Calculated properties

crystal & space group & theory & average imaginary part of the interband relative permittivity (800–2500 nm) \\
\hline
tetragonal AgNiTe (silver nickel telluride) & P4/nmm & r2SCAN meta-GGA & 13 \\
tetragonal La$_{2}$RhPd$_{3}$As$_{4}$ (lanthanum rhodium palladium arsenide) & P-4m2 & r2SCAN meta-GGA & 35 \\